DFT results

Crystal, observed, Method, Remark, Result
"TaSi2 (0001) on top of LaCuOS (102), fit 3", -, r2SCAN+rVV10 with HSE06 band edges, this method failed a lab check: a barrier's change between two metals on one substrate, n-type SBH 1.43 eV; p-type SBH 1.43 eV
interface between Ti2AlN and CdSe (0001), -, r2SCAN with HSE06 band edges, this method failed a lab check: a barrier's change between two contacts on one III–V crystal; this method failed a lab check: a barrier's change between two nitrides or other such compounds on Si or Ge, n-type SBH -0.720 eV; p-type SBH 2.13 eV
LaCd (110) on top of CdTe (110), -, r2SCAN+rVV10 with HSE06 band edges, this method failed a lab check: a barrier's change between two metals on one substrate, n-type SBH 0.0919 eV; p-type SBH 1.20 eV
NiSi (011) on top of CaZn2As2 (10-11), -, r2SCAN+rVV10 with HSE06 band edges, this method failed a lab check: a barrier's change between two metals on one substrate, n-type SBH 0.897 eV; p-type SBH 0.317 eV
Cr (110) in contact with KCl (001), -, r2SCAN+rVV10 with HSE06 band edges, -, n-type SBH 1.53 eV
Pt (100) on top of ScVO4 (101), -, r2SCAN+rVV10 with HSE06 band edges, this method failed a lab check: a barrier's change between two metals on one substrate, n-type SBH 1.08 eV; p-type SBH 3.06 eV
Cu (111) on top of CuNbO3 (021), -, r2SCAN+rVV10 with HSE06 band edges, this method failed a lab check: a barrier's change between two metals on one substrate, n-type SBH 0.399 eV; p-type SBH 1.84 eV
β-W (110) on top of Ba3MgNb2O9 (11-20), -, r2SCAN+rVV10 with HSE06 band edges, this method failed a lab check: a barrier's change between two metals on one substrate, n-type SBH 0.327 eV; p-type SBH 3.93 eV
"TaB2 (10-11) on top of cubic ZrO2 (110), fit 2", -, r2SCAN+rVV10 with HSE06 band edges, this method failed a lab check: a barrier's change between two metals on one substrate, n-type SBH 1.16 eV; p-type SBH 3.83 eV
Tm (10-10) on top of GaAs (110), "Tm on GaAs: Schottky barrier for electrons = 0.72 eV (film, 1e+16 carriers per cm³, MOCVD-grown GaAs, metal deposited in UHV, I-V)", r2SCAN+rVV10 with HSE06 band edges, this method failed a lab check: a barrier's change between two metals on one substrate; 4f levels left out, n-type SBH 0.706 eV; p-type SBH 0.600 eV
interface between NiSi and GaP (001), -, r2SCAN with HSE06 band edges, this method failed a lab check: a barrier's change between two contacts on one III–V crystal; this method failed a lab check: a barrier's change between two nitrides or other such compounds on Si or Ge, n-type SBH 1.18 eV; p-type SBH 1.06 eV
Ag (001) in contact with polar orthorhombic hafnia-structured HfO2 (100), -, r2SCAN+rVV10 with HSE06 band edges, -, n-type SBH 1.77 eV
V3Ge (110) on top of AlInP2 (100) [zincblende (110)], -, r2SCAN+rVV10 with HSE06 band edges, this method failed a lab check: a barrier's change between two metals on one substrate, n-type SBH 0.888 eV; p-type SBH 1.30 eV
Ag (110) on top of NdNbO4 (010), -, r2SCAN+rVV10 with HSE06 band edges, this method failed a lab check: a barrier's change between two metals on one substrate; 4f levels left out, n-type SBH 0.836 eV; p-type SBH 4.35 eV
Cu (110) on top of La2Zr2O7 (110), -, r2SCAN+rVV10 with HSE06 band edges, this method failed a lab check: a barrier's change between two metals on one substrate, n-type SBH 1.83 eV; p-type SBH 3.72 eV
MgB2 (10-11) on top of Na2HgO2 (110), -, r2SCAN+rVV10 with HSE06 band edges, this method failed a lab check: a barrier's change between two metals on one substrate, n-type SBH -0.0589 eV; p-type SBH 2.85 eV